In4AsP3 (Pm-3m), +2% strain along [110], no Poisson relaxation by DFT-r2SCAN → average DOS within approximately ±0.2 eV of the Fermi level 0.572 states/eV per atom, strain energy Es 3.478 meV atom⁻¹, applied uniaxial stress (σ > 0 for tension) 2.513 GPa